Calculated properties

Mg2CdZnO4 (P3m1), (11-20) surface, 4.9 Å film / DFT (LDA) / mean distance to the nearest neighbour: 1.915 Å / distance between the film's outermost nuclei: 3.656 Å / shortest distance between two atoms: 1.835 Å